| Formula | Space group | System | Theory | Remark | Energy relative to its best terrace site [eV] |
|---|---|---|---|---|---|
| copper | Fm-3m | adsorbed S* on the (111) facet, surface: vicinal (332) (unreconstructed), step: B (close-packed, triangular microfacet), terrace width: 11.7 Å, coverage: 1 S/7.6 Å of step, site: mid-terrace hcp hollow, coordination: 3 Cu_terrace | RPBE on rescaled PBEsol geometries | not checked against measurements | 0.03 |
| silver | Fm-3m | adsorbed S* on the (111) facet, S at the A-type step, bound to 2 step-edge and 2 step-foot Ag atoms, unreconstructed vicinal (557) surface, terrace width 14.1 Å, one S per 8.6 Å of step length | DFT (PBEsol) | not checked against measurements; sensitive to the k-mesh | -0.30 |